We ran r2SCAN with HSE06's shift on amorphous Sb31Ge18S41Se10 (remark: a learned potential made the glass) and found that its refractive index (1550 nm) is 3.241.
When non-crystalline Te-Ge-Se (31 at.% Ge and 13.8 at.% Se, balance Te) is calculated with HSE06 (remark: a learned potential made the glass), the calculated band gap (tail states excluded) is 1.42 eV.
We ran r2SCAN+rVV10 on non-crystalline Hf-La-Y-O (cation ratio Hf:La:Y = 57:32:11) (remark: a learned potential made the glass) and found that its volumetric mass density is 7.869 g/cc, its elastic modulus (E) is 118 GPa, its mean cationic coordination number ⟨CN⟩ is 6.55, its average bond length is 2.261 Å and its formation energy per atom is -3.77 eV/atom.
When non-crystalline Hf-Ta-Ti-O (cation ratio Hf:Ta:Ti = 74:14:12) is calculated with r2SCAN+rVV10 (remark: a learned potential made the glass), the volumetric mass density is 8.705 g/cc, the elastic modulus (E) is 134 GPa, the mean cationic coordination number ⟨CN⟩ is 6.27, the average bond length is 2.074 Å and the formation energy per atom is -3.57 eV/atom.
We ran r2SCAN with HSE06's shift on non-crystalline Ti-Al-Ge-O (cation ratio Ti:Al:Ge = 64:31:5) (remark: a learned potential made the glass) and found that its calculated band gap energy by the Tauc method is 4.14 eV and its refractive index (633 nm) is 2.181.
When non-crystalline Hf-Sc-O (cation ratio Hf:Sc = 57:43) is calculated with r²SCAN (remark: a learned potential made the glass), the ε<sub>s</sub> is 20.1.
When non-crystalline Al<sub>44.8</sub>O<sub>31.5</sub>N<sub>23.8</sub> is calculated with r2SCAN with HSE06's shift (remark: a learned potential made the glass), the calculated band gap energy by the Tauc method is 4.41 eV and the refractive index (633 nm) is 1.864.
When non-crystalline Si-Al-Hf-O (cation ratio Si:Al:Hf = 50:29:21) is calculated with r2SCAN with HSE06's shift (remark: a learned potential made the glass), the calculated band gap energy by the Tauc method is 6.25 eV and the refractive index (633 nm) is 1.646.
When non-crystalline Si<sub>17.4</sub>Y<sub>11.1</sub>Mg<sub>7.9</sub>Ti<sub>3.2</sub>O<sub>50.2</sub>N<sub>10.3</sub> is calculated with r²SCAN (remark: a learned potential made the glass), the formation energy per atom is -2.871 eV/atom.
When non-crystalline Se-Si-As (25 at.% Si and 5 at.% As, balance Se) is calculated with r2SCAN+rVV10 (remark: a learned potential made the glass), the volumetric mass density is 3.483 g/cc, the elastic modulus (E) is 11.5 GPa, the mean coordination number (MCN) is 2.55, the average bond length is 2.312 Å and the formation energy per atom is -0.312 eV/atom.
We ran r2SCAN+rVV10 on non-crystalline SiC<sub>0.2</sub>N<sub>1.022</sub> (density 3.097 g/cm³) (remark: a learned potential made the glass) and found that its elastic modulus (E) is 300 GPa, its average bond length is 1.793 Å, its formation energy per atom is -0.833 eV/atom and its scalar pressure is -3.7 GPa.
When non-crystalline (Zr<sub>0.78</sub>Ti<sub>0.15</sub>Si<sub>0.07</sub>)O<sub>2</sub> is calculated with r2SCAN with HSE06's shift (remark: a learned potential made the glass), the calculated band gap energy by the Tauc method is 4.51 eV and the refractive index (633 nm) is 2.176.
When non-crystalline Te-Sb-Ge-P (18 at.% Sb, 16 at.% Ge and 15 at.% P, balance Te) is calculated with r2SCAN+rVV10 (remark: a learned potential made the glass), the volumetric mass density is 5.451 g/cc, the elastic modulus (E) is 25.6 GPa, the mean coordination number (MCN) is 2.79, the average bond length is 2.715 Å and the formation energy per atom is 0.0521 eV/atom.
When non-crystalline Hf-Al-Si-O (cation ratio Hf:Al:Si = 56:30:14) is calculated with r2SCAN with HSE06's shift (remark: a learned potential made the glass), the calculated band gap energy by the Tauc method is 5.76 eV and the refractive index (633 nm) is 1.915.
We ran r2SCAN+D3 on non-crystalline As<sub>2</sub>Se<sub>3</sub> (remark: a learned potential made the glass) and found that its formation energy per atom is -0.0199 eV/atom.
We ran r2SCAN+rVV10 on amorphous B41H40N19 at 2.139 g/cm³ (remark: a learned potential made the glass) and found that its elastic modulus (E) is 233 GPa, its mean coordination number (MCN) is 4.61, its average bond length is 1.653 Å, its formation energy per atom is -0.306 eV/atom and its scalar pressure is 13 GPa.
When non-crystalline Si-Ca-O (cation ratio Si:Ca = 56:44) is calculated with r2SCAN+rVV10 (remark: a learned potential made the glass), the volumetric mass density is 2.676 g/cc, the elastic modulus (E) is 63.2 GPa, the mean cationic coordination number ⟨CN⟩ is 4.88, the average bond length is 2.030 Å and the formation energy per atom is -3.16 eV/atom.
We ran r2SCAN+rVV10 on non-crystalline La-Si-Al-P-O (cation ratio La:Si:Al:P = 34:34:16:16) (remark: a learned potential made the glass) and found that its volumetric mass density is 4.054 g/cc, its elastic modulus (E) is 72.9 GPa, its mean cationic coordination number ⟨CN⟩ is 5.17, its average bond length is 2.065 Å and its formation energy per atom is -3.24 eV/atom.
When non-crystalline Si-Al-O (cation ratio Si:Al = 80:20) is calculated with r²SCAN (remark: a learned potential made the glass), the formation energy per atom is -2.929 eV/atom.
When non-crystalline Te-Ge (46 at.% Ge, balance Te) is calculated with r2SCAN with HSE06's shift (remark: a learned potential made the glass), the refractive index (1550 nm) is 4.768.
When amorphous Al62Hf38 oxide is calculated with r²SCAN (remark: a learned potential made the glass), the ε<sub>s</sub> is 12.3.
When a-Co<sub>4</sub>P is calculated with r²SCAN (remark: a learned potential made the glass), the volumetric mass density is 8.122 g/cc, the mean coordination number (MCN) is 12.0, the average bond length is 2.483 Å and the formation energy per atom is -0.0968 eV/atom.
When non-crystalline In-Zn-Ga-Sn-O (cation ratio In:Zn:Ga:Sn = 38:31:24:7) is calculated with r2SCAN with HSE06's shift (remark: a learned potential made the glass), the refractive index (633 nm) is 2.061.
When non-crystalline As-Se-Ge (35 at.% Se and 25 at.% Ge, balance As) is calculated with r2SCAN+rVV10 (remark: a learned potential made the glass), the volumetric mass density is 4.625 g/cc, the elastic modulus (E) is 25.5 GPa, the mean coordination number (MCN) is 2.89, the average bond length is 2.446 Å and the formation energy per atom is -0.0404 eV/atom.